Calculated properties

amorphous In₃GaZn₂O₈ capped with amorphous Al₂O₃, O atom (bonded to 1 H at 0.99 Å, 1 Al at 1.94 Å and 1 In at 2.27 Å; bonded to the added H; 0.6 Å into the amorphous In3GaZn2O8 from the interface) at an In vacancy with added H (charge 0; 1.7 Å into the amorphous In3GaZn2O8 from the interface) in a stack
functional: r2SCAN ΔSCF on HSE06 geometries
remark: atoms' shifts narrowly missed their lab check; one small model of the interface
ΔBE(O 1s) vs. the interior mean of defect-free amorphous In₃GaZn₂O₈: 0.98 eV

amorphous oxide of In and Ga in the atomic ratio 3:1, O atom (neighbours In at 2.12 Å (which has 5 O), In at 2.12 Å (6 O), In at 2.18 Å (5 O); 2.54 Å from the defect) at an O vacancy holding one H (charge +1; as H on metal; the missing O was bonded to 3 In and 1 Ga; nearest metals Ga at 2.0 Å, In at 2.1 Å, In at 2.2 Å, In at 2.4 Å and In at 3.6 Å)
functional: LAK ΔSCF on r2SCAN geometries
remark: not checked against measurements; a learned potential made the glass; without the cell's charged background, about 0.2 eV higher per unit of positive charge
O 1s core-level binding energy shift relative to the O average in the defect-free film: -0.18 eV